{"formula": "amorphous InGaZnO4", "case": "Ga atom (bonded to 4 O; 3.47 Å from the defect) at an O vacancy (charge 0; the missing O was bonded to 2 In and 1 Ga; nearest metals In at 1.9 Å, In at 1.9 Å, Ga at 3.0 Å, In at 3.1 Å and Ga at 3.5 Å)", "xc": "DFT (r2SCAN)", "remark": "such values missed their lab check; a learned potential made the glass", "nuclear quadrupole coupling constant C_Q of ⁷¹Ga [MHz]": 15.9, "asymmetry ηQ of the quadrupole coupling tensor": 0.78}